Simulation summary

Within r2SCAN, Y2MgSe3 (space group I4/mmm) is found to have an unscreened Drude plasma frequency ħω_p of 3.69 eV, a lowest of the three principal unscreened plasma energies of 0.83 eV, a first (lowest) plasmon energy of 2.44 eV, a transparency window width above the plasmon energy of 0.79 eV, a solar absorptivity of the opaque material of 54 % and a VLT (10 nm film) of 67 %.
Within r2SCAN+rVV10, potassium neodymium holmium telluride (K3NdHo2Te6) (space group C2/m) is found to have an energy separation ΔE to the next valence band of 0.00 eV.
Within r2SCAN+rVV10 shifted to the HSE06 gap, CaLaCuTe3 (space group Cmcm) is found to have a long-wavelength index of refraction of 2.89, a high-frequency dielectric constant of 8.35, a refractive index at 589 nm of 3.45, a long-wavelength birefringence of 0.025, a birefringence Δn at 589 nm of 0.207 and an energy at which direct absorption first reaches 1 per micrometre of 1.83 eV.
Within HSE06, palladium rhodium telluride (Pd3RhTe2) (space group Ibam) is found to have a theoretical band gap of 0.00 eV.
La2Fe2Al (space group P4/mbm) was studied in r2SCAN, where its CIELAB lightness L* equals 81, its CIELAB a* (+ red, − green) equals 0.00, its CIELAB b* equals 4 and its chroma in the CIE L*a*b* colour space equals 4.
Na2Yb2B2TeO10 (space group P21/c) was studied in r2SCAN, where its elastic constant C11 equals 180 GPa, its elastic constant C12 equals 86.2 GPa, its elastic constant C13 equals 63.8 GPa, its elastic constant C22 equals 193 GPa, its elastic constant C23 equals 65.8 GPa and its elastic constant C33 equals 205 GPa.
Within r2SCAN, Sc3AsSe2 (space group Immm) is found to have a bare plasma frequency ωpl of 4.57 eV, an RMS Fermi velocity of 5.75 ×10⁵ m/s, a ρ0λ product of 14.4 ×10⁻¹⁶ Ω m², a minimum unscreened plasma frequency of 3.87 eV, a plasma frequency along the direction where it is highest of 5.20 eV and a best-axis ρλ of 11.8 ×10⁻¹⁶ Ω m².
Within r2SCAN, intermetallic RhPdPt (space group P3m1) is found to have a bulk modulus of 204 GPa.
nickel silver arsenide (NiAgAs2) (space group P-3m1) was studied in r2SCAN, where its product of resistivity and electron mean free path along the least favourable axis equals 21.7 ×10⁻¹⁶ Ω m².
C18H14MnN8O4 (space group P-1) was studied in HSE06, where its theoretical Eg^dir equals 3.88 eV.
potassium lanthanum niobium oxide (KLa2NbO6) (space group C2/m) was studied in r2SCAN, where its density-of-states mass of conduction electrons equals 4.3 m0, its 300 K effective density of conduction-band states NC equals 2.2e+20 cm⁻³, its splitting between the lowest and second-lowest conduction bands equals 0.15 eV, its effective mass (holes) equals 6.2 m0, its mh* (DOS) equals 13 m0 and its effective density of states at the valence band edge at 300 K equals 1.1e+21 cm⁻³.
Within r2SCAN, La2HfPd9 (space group P4/mmm) is found to have a bare plasma frequency ωpl of 3.80 eV, an RMS Fermi velocity of 6.52 ×10⁵ m/s, a ρ0λ product of 24.8 ×10⁻¹⁶ Ω m², a minimum unscreened plasma frequency of 3.76 eV, a plasma frequency along the direction where it is highest of 3.87 eV and a best-axis ρλ of 23.3 ×10⁻¹⁶ Ω m².